We ran DFT-r2SCAN on the (1 0 0) surface of ScAlGe in C2/m (8.2 Å thick film) and found that its γ_surf is 0.99 J/m2.
We ran DFT-HSE06 on a (001) film of TiPt4 (about 14 Å thick (on the ordered crystal's own axes), with Au for the outermost Pt) and found that its density of states within about 0.2 eV of the Fermi energy is 0.579 states/eV per atom.